## Cu<sub>4</sub>KRbCl<sub>4</sub>I<sub>2</sub> (Pm), +4.5% (100) biaxial strain
GLLB-SC results
calculated smallest valence-to-conduction band gap at the same k-point: 4.455 eV

## WTiO<sub>5</sub> (Pmc2<sub>1</sub>)
GGA-PBEsol results
bulk modulus: 31 GPa

## AlPtMnTi (F-43m)
PET-OMat-S (machine-learned potential) results
remark: without LO-TO splitting
highest-frequency Γ mode without LO–TO splitting: 316 cm⁻¹

## Co<sub>6</sub>USc<sub>3</sub>Ge<sub>2</sub> (P3m1), +1% (0001) biaxial strain
r²SCAN results
unit-cell edge length a: 5.098 Å
unit-cell edge length c: 7.508 Å
density ρ: 8.566 g/cm3
average nearest-neighbor distance ⟨d<sub>NN</sub>⟩: 2.495 Å
shortest bond length from Co to its first coordination sphere: 2.364 Å
longest Co bond length in the first coordination shell: 2.960 Å

## PtV<sub>3</sub> (Pm-3m)
r²SCAN results
DOS within ~0.2 eV of E<sub>F</sub>: 1.520 states/eV per atom
average Fermi velocity: 2.791 10⁵ m/s

## IrRh<sub>4</sub> (R-3m)
PET-OMat-S (machine-learned potential) results
formation energy: -0.01 eV atom⁻¹

## Mo<sub>3</sub>NbC<sub>4</sub> (Fmm2)
GGA-PBEsol results
DOS within ~0.2 eV of E<sub>F</sub>: 0.368 states/eV per atom

## TiKCs<sub>2</sub>F<sub>6</sub> (Fm-3m)
GGA-PBEsol results
remark: doubtful: the cells may be in different spin or electronic states, so their differences needn't come from the stated change
DOS within ~0.2 eV of E<sub>F</sub>: 0.819 states/eV per atom

## GaTi<sub>4</sub>SiC<sub>2</sub> (P-6m2)
HSE06 results
remark: doubtful: it includes the strain energy of another functional's geometry
formation energy: -0.91 eV atom⁻¹

## Mg4Pd2GaAl (P-62m)
TPSS results
remark: doubtful: the k-mesh, or the interpolation on it, may be too coarse
DOS within ~0.4 eV of E<sub>F</sub>: 0.290 states/eV per atom

## Sn<sub>2</sub>YLaSb<sub>2</sub>O<sub>12</sub> (P31m), +0.75% (0001) biaxial strain
r²SCAN results
(0001) out-of-plane strain: -0.884 %

## C<sub>8</sub>H<sub>4</sub>Cr<sub>2</sub>S<sub>8</sub>P<sub>2</sub> (Cmce)
LDA+U results
remark: doubtful
electron effective mass: 1.73 m0